Computed values

| Compound | Space group | Method | Volume per atom [Å³/atom] |
|---|---|---|---|
| HfSi3C2Ge2 | P3m1, trigonal | PBEsol | 14.7 |